Calculated properties

## B-Nb2O5 (C2/c), Zn on Nb's site
HSE results
Zn–O nearest-neighbour bond length for charge 0: 1.96 Å
zinc displacement from the lattice site in the 0 charge state: 0.50 Å
Zn–O nearest-neighbour bond length for charge -3: 1.97 Å
zinc displacement from the lattice site in the -3 charge state: 0.07 Å